Simulation summary

At the PBEsol (partly with r²SCAN force constants) + T-matrix and Boltzmann transport level, indium-site iron in bixbyite In2O3 (In site of S6 symmetry, q = +1, 4 unpaired e⁻, no free-carrier scattering, nd = 1×10²⁰ cm⁻³) (remark: the same calculation in r2SCAN missed its lab check on dopants that give free carriers; leaves out scattering by the defect's spin or reorientation; the change in the bonds probably reaches beyond the atoms calculated) shows a lattice thermal conductivity at 300 K (with only the defect's mass change) of 12.5 W/(m K). At the HSE06 (partly with r²SCAN force constants) + T-matrix and Boltzmann transport level, oxygen-site selenium in monoclinic Ga2O3 (threefold O site, two Ga_oct neighbors, charge +2, off-center Se, free-carrier scattering neglected, 1e20 cm⁻³ defects, directional average) (remark: the same calculation in r2SCAN missed its lab check on dopants that give free carriers) shows a lattice thermal conductivity at 300 K (with only the defect's mass change) of 15.3 W/(m K). At the PBEsol (partly with r²SCAN force constants) + T-matrix and Boltzmann transport level, interstitial nickel in wurtzite GaN [P6_3mc, no. 186] (defect charge q = 0, n_def = 1 × 10^20 cm^-3, orientation-averaged) (remark: the same calculation in r2SCAN missed its lab check; rough, as an atom is too loosely held to be harmonic) shows a lattice thermal conductivity at 300 K (with only the defect's force-constant change, as if it had no mass) of 78.8 W/(m K). According to PBEsol (partly with r²SCAN force constants) + T-matrix and Boltzmann transport, carbon-site rhenium in 4H-SiC (4H crystal with 1E20 cm-3 defects of charge +3, Re sitting off the k-type C lattice site, carrier-phonon scattering omitted, orientation-averaged) (remark: the same calculation in r2SCAN missed its lab check on dopants that give free carriers; from a small supercell, whose images affect the defect strongly) has a lattice thermal conductivity at 300 K (with only the defect's mass change) of 126 W/(m K).